When the dissociative attachment of a free electron to CF3CH2CH3 (gas phase, products CF3CH2CH2⁻ and H) (parent molecule: 1,1,1-trifluoropropane) is calculated with CCSD(T)//ωB97X-D3(BJ) (remark: not checked against measurements), the thermochemical threshold at 0 K is 3.78 eV. When the gas-phase dissociative electron attachment e⁻ + FeCp(OH) → Fe(OH) + Cp⁻ is calculated with B2GP-PLYP-D3(BJ)//ωB97X-D3(BJ) (remark: not checked against measurements; a ground state's spin is unsure), the thermochemical threshold at 0 K is 1.77 eV. When the gas-phase dissociative ionization e⁻ + Hf(NMe2)2(OEt) → Hf(NMe2)2 + OEt⁺ (rearranged) + 2 e⁻ is calculated with B2GP-PLYP-D3(BJ)//ωB97X-D3(BJ) (remark: not checked against measurements), the thermochemical threshold at 0 K is 11.29 eV. When the gas-phase dissociative electron attachment e⁻ + HfHCl2 → HfCl2⁻ + H is calculated with PBE0-D3(BJ)//ωB97X-D3(BJ) (remark: not checked against measurements), the thermochemical threshold at 0 K is 1.73 eV. We ran PBE0-D3(BJ)//ωB97X-D3(BJ) on the gas-phase dissociative electron attachment e⁻ + CFI3 → CI3⁻ + F (remark: not checked against measurements) and found that its thermochemical threshold at 0 K is 1.76 eV. We ran PBE0-D3(BJ)//ωB97X-D3(BJ) on the gas-phase dissociative ionization e⁻ + NbMe2 → NbMe⁺ + CH3 + 2 e⁻ (remark: not checked against measurements) and found that its thermochemical threshold at 0 K is 9.49 eV. When the gas-phase ion-pair formation e⁻ + BClI2 → BI2⁺ + Cl⁻ + e⁻ is calculated with CCSD(T)//ωB97X-D3(BJ) (remark: not checked against measurements), the thermochemical threshold at 0 K is 8.14 eV. We ran r2SCAN-D4//ωB97X-D3(BJ) on e + Mg(OH)2 → OH + Mg(OH)+ + 2e (dissociative ionization, gas phase) (remark: not checked against measurements) and found that its thermochemical threshold at 0 K is 11.95 eV. When dissociative electron attachment to gas-phase C2F3I yielding I⁻ and C2F3 (parent molecule: trifluoroiodoethylene) is calculated with r2SCAN-D4//ωB97X-D3(BJ) (remark: not checked against measurements), the thermochemical threshold at 0 K is -0.23 eV. When the gas-phase dissociative ionization e⁻ + PdCp(NH2) → Pd(NH2)⁺ + Cp + 2 e⁻ is calculated with r2SCAN-D4//ωB97X-D3(BJ) (remark: not checked against measurements), the thermochemical threshold at 0 K is 10.24 eV. When the gas-phase dissociative ionization e⁻ + FeCp2 → FeCp⁺ + Cp + 2 e⁻ is calculated with ωB97M-V//ωB97X-D3(BJ) (remark: not checked against measurements), the thermochemical threshold at 0 K is 10.75 eV. We ran PBE0-D3(BJ)//ωB97X-D3(BJ) on dissociative electron capture by NbCl yielding Nb⁻ + Cl in the gas phase (remark: not checked against measurements; an atom's spin-orbit lowering may be too small) and found that its thermochemical threshold at 0 K is 3.97 eV.